DFT results

crystal, space group, method, result
Ca3CmTi4O12, "Pm, no. 6", r2SCAN+U, "sizes of spin moments (with spin-orbit coupling, Cm) 6.21 μB; sizes of spin moments (with spin-orbit coupling, Ti) 0.19 μB; net spin moment (with spin-orbit coupling) 5.83 μB per formula unit"
Fe15 Ir1, "Pm-3m, no. 221", r2SCAN, "sizes of spin moments (with spin-orbit coupling, Ir) 0.65 μB; net spin moment (with spin-orbit coupling) 40.94 μB per formula unit"
CoRh4Zn2Sn, P4/mmm, r2SCAN, "sizes of spin moments (with spin-orbit coupling, Co) 2.36 μB; sizes of spin moments (with spin-orbit coupling, Rh) 0.30 μB; net spin moment (with spin-orbit coupling) 3.38 μB per formula unit"
Cr1 O8 P2 Sn1, "P2_1/m, no. 11", r2SCAN+U, "sizes of spin moments (with spin-orbit coupling, Cr) 3.09 μB"
As1 Co1 Hf2, "P2_1/m, no. 11", r2SCAN, "sizes of spin moments (with spin-orbit coupling, Co) 0.77 μB"
CoNi6Sb, P4/mmm, r2SCAN, "sizes of spin moments (with spin-orbit coupling, Co) 2.10 μB"
manganese tungsten oxide, "P2_1/c, no. 14", r2SCAN+U, "sizes of spin moments (with spin-orbit coupling, Mn) 4.15 μB"
Al1 Fe1 Hf1 Pd1, "F-43m, no. 216", r2SCAN, "sizes of spin moments (with spin-orbit coupling, Fe) 1.90 μB"
CsTlTcBr6, C2, r2SCAN+rVV10, "sizes of spin moments (with spin-orbit coupling, Tc) 2.13 μB"
Al9 Co4 Hf11, "Cmmm, no. 65", r2SCAN, "sizes of spin moments (with spin-orbit coupling, Co) 0.85 μB"
Cs3 F6 W1, "P4/mnc, no. 128", r2SCAN+U, "sizes of spin moments (with spin-orbit coupling, W) 1.50 μB; net spin moment (with spin-orbit coupling) 2.96 μB per formula unit"
C12H36Cl2P4W, "I-42m, no. 121", r2SCAN+rVV10, "sizes of spin moments (with spin-orbit coupling, W) 1.02 μB; net spin moment (with spin-orbit coupling) 1.98 μB per formula unit"
I3 Ni1, "C2/m, no. 12", r2SCAN+U+rVV10, "sizes of spin moments (with spin-orbit coupling, Ni) 1.45 μB; net spin moment (with spin-orbit coupling) 1.74 μB per formula unit"
Mn2 O9 Sr3 Ta1, "P-3m1, no. 164", r2SCAN+U, "sizes of spin moments (with spin-orbit coupling, Mn) 2.99 μB"
Au2 Cd1 Ce1, "Fm-3m, no. 225", r2SCAN, "sizes of spin moments (with spin-orbit coupling, Ce) 0.95 μB; net spin moment (with spin-orbit coupling) 1.12 μB per formula unit"
Fe4 Pt1, "I4/m, no. 87", r2SCAN, "sizes of spin moments (with spin-orbit coupling, Fe) 2.95 μB; sizes of spin moments (with spin-orbit coupling, Pt) 0.54 μB; net spin moment (with spin-orbit coupling) 11.84 μB per formula unit"